The reaction O-Al(acac)2* + H2O + H2O → O-Al(OH)(acac)* + Hacac + H2O (co-reactant's ligand exchange; following O-H* + Al(acac)3 → O-Al(acac)2* + Hacac; the grafted Al is bonded to one O of the surface) on (101) surface of α-cristobalite SiO2 with 4.9 Q³ silanols per nm² (cell area 1.63 nm²) was studied in HSE06-D3(BJ)//r2SCAN+rVV10 (remark: not checked against measurements), where its joint adsorption energy of both molecules before reaction, negative if bound equals -0.80 eV, its overall reaction energy ΔE (isolated reactants → isolated products) equals 0.99 eV, its ΔE_rxn (separated reactants → separated products, best site found) equals 0.59 eV, its reaction energy from isolated reactants to adsorbed products (before desorption) equals -0.05 eV and its combined desorption energy of both gaseous products equals 1.04 eV.
Within HSE06-D3(BJ)//r2SCAN+rVV10, the etch step (*N)SiF3 + HCl(g) + H2O(g) → *NH + H2O(g) + SiClF3(g) (HCl breaking the last Si-N back bond, with H2O as the proton's relay; once the site has reacted with 2 HF; the site also has a dative bond) on β-Si3N4(0001) terminated with 6.0 NH2/nm² and 6.0 NH/nm² (1.50 nm² supercell) (remark: not checked against measurements; a proton is already shared or passed in the adsorbed state; the reference surface relaxed to a lower form) is found to have a ΔE_co-ads of the two molecules prior to reaction (negative means binding) of -1.72 eV.